Computed values

Crystal, Space group, System, Theory, Result
TiW, Cmmm, "(100) surface, 9.4 Å film", r²SCAN+SOC, density of states within about 0.2 eV of the Fermi level 1.293 states/eV per atom
Al2MnCu, "P4/mmm, tetragonal", "(110)-oriented surface, 8.0 Å film", DFT (PBE), density of states within about 0.2 eV of the Fermi level 0.559 states/eV per atom; spin polarisation near the Fermi level -16.63 %; largest spin moment on one atom 3.063 μB